First-principles data

Q: What does MEAM (force field) give for the (110) facet of CsCl-type LiMg (9.7 Å thick)?
A: The surface energy γ is 0.56 J m-2.